Calculated properties

We ran ωB97M(2)//PBE0-D3(BJ) on the gas-phase reaction SeI → Se + I (remark: spin-orbit coupling is treated only roughly) and found that its bond dissociation enthalpy at 298 K is 188.7 kJ/mol.
We ran r²SCAN+rVV10//rev-vdW-DF2 on the NbBr2* + H* -> NbBr* + HBr* step on the Si-terminated NbSi2(10-12) slab (remark: the same calculation in rev-vdW-DF2 missed its lab check; the surface itself rearranges) and found that its activation barrier from reactants adsorbed at infinite separation is 1.92 eV.
We ran transition-state theory on optB88-vdW//r²SCAN+rVV10 (no better than guessing on published processes) on the initial uptake of dicarbonyl(methylcyclopentadienyl)(nitrosyl)molybdenum with no inhibitor on amorphous Si3N4 surface with 4.3 NH2 and 4.3 NH groups per nm², as against an amorphous SiO2 surface with 4.1 OH groups per nm² (precursor gas at 10 Pa) (remark: r2SCAN+rVV10 missed its lab check on sticking probabilities; first steps on ideal surfaces, not a film's selectivity; one patch of a glass that a learned potential made; the limits are for a further step that takes 1 s or no time; the slab has a lower form; this approach missed its lab check on selectivity) and found that its lower limit of lg(r_Si3N4/r_SiO2) at 150 °C is -9.8 and its upper bound on log10(r_Si3N4/r_SiO2) at 150 °C is 1.3.
We ran PBE0-D3(BJ)/SMD//B3LYP-D4 on Si–O bond cleavage in Si(OH)3-OGa(OH)2(H2O) (gallium silicate cluster model) by H3PO4 in aqueous solution (3 extra explicit H2O, [etchant] = 1 M, associative pathway) (remark: this method missed its lab check; in ωB97M-V/SMD it lies below a neighboring minimum, so is no barrier from that side; includes the metal's uptake of water; the metal may hold too few waters; forms with a further bridge, which can be much lower, were left out) and found that its free energy of the second transition state (Si–O bond breaking) relative to the isolated reactants at 25 °C is 27.8 kJ/mol.
When Cl_i diffusion in trigonal ditantalum nitride (Ta2N) (P-31m) (at rest Cl takes a site of N and pushes that atom out, in the slowest direction, along [001]) is calculated with r²SCAN+rVV10 + harmonic transition-state theory on rescaled r²SCAN geometries and vibrations (remark: not checked against measurements; the lowest interstitial has a host atom off its site, which may take a high barrier to reach; the small cell strains the saddle, raising its energy; most of the impurity would be trapped at vacancies, so a measured diffusivity would be lower; reaching this path from the most stable site may cost more), the log10 of the diffusion coefficient in m²/s at 100 °C is -33.6, the log10 of the diffusion coefficient in m²/s at 400 °C is -21.6, the log10 of the diffusion coefficient in m²/s at 800 °C is -16.0, the diffusion activation energy Q (from the slope of the Arrhenius plot at 400 °C) is 2.00 eV and the log₁₀[D₀/(m² s⁻¹)] at 400 °C is -6.6.
We ran CCSD(T)//ωB97X-D3(BJ) on the gas-phase dissociative electron attachment e⁻ + CHClI → CClI⁻ + H (remark: not checked against measurements) and found that its minimum energy thermochemically required for the reaction at 0 K is 1.78 eV.
When the reaction PH3(g) → PH2* + H* (dissociative adsorption) at the two atoms of one dimer (bare Si and bare Si) on clean Si(001)-2×1 with a single As atom at the nearest non-bonded equivalent surface site (cell cross-section 2.36 nm² parallel to the surface) is calculated with rev-vdW-DF2//r²SCAN+rVV10 (remark: r2SCAN+rVV10 missed its lab check on barriers), the transition state energy with respect to the isolated reactants is -0.42 eV and the reverse reaction barrier is 1.78 eV.
When the gas-phase dissociation Ru(CO)4(NMe3)⁻ (in loosely held pieces) → Ru(CO)3(NMe3)⁻ + CO is calculated with ωB97M-V//ωB97X-D3(BJ) (remark: not checked against measurements), the ΔE_diss(0 K) is 1.41 eV.